First-principles data

We ran r2SCAN+U on Ba2VO4 (P21/c) and found that its b-axis hole effective mass is 13 m0 and its hole effective mass along the a axis is 13 m0. When Mg14NiMnO16 (P4/mmm) is calculated with r2SCAN+U, the hole effective mass in the ab plane is 30 m0 and the m_h* along c is 1.1 m0. We ran r2SCAN on NaAuO2 (Cmcm) and found that its m_h* along c is 1.3 m0, its hole effective mass along the a axis is 3.0 m0 and its b-axis hole effective mass is 4.5 m0. We ran r2SCAN+U on K4CoO4 (P4_2/nmc) and found that its hole effective mass in the ab plane is 26 m0 and its m_h* along c is 35 m0. When Sr3SbN (P6_3/mmc) is calculated with r2SCAN+rVV10, the hole effective mass in the ab plane is 0.61 m0 and the m_h* along c is 0.14 m0. When C14H8Br2S2 (C2/c) is calculated with r2SCAN+rVV10, the m_h* along c is 1.6 m0, the b-axis hole effective mass is 4.1 m0 and the effective hole mass m_h along the reciprocal axis a* is 7.5 m0. When BaCl4 (P-1) is calculated with r2SCAN+rVV10, the hole effective mass at 7° from the b axis is 1.4 m0, the hole effective mass along a direction 22° from [10−1] is 2.6 m0 and the hole effective mass along a direction 28° from [111] is 12 m0. When Hg3HfSe2Cl6 (P2_1/c) is calculated with r2SCAN+rVV10, the hole effective mass at 7° from the a axis is 1.3 m0, the b-axis hole effective mass is 4.2 m0 and the hole effective mass at 7° from the c* axis is 8.4 m0.